1. HP2-silicon disulfide, vacancy on the Si sublattice, site 4e at 0.06 0.14 0.34, in the growth that favours it most: r2SCAN with HSE06 band edges formation energy with Fermi level at valence band top (charge -4) 15.63 eV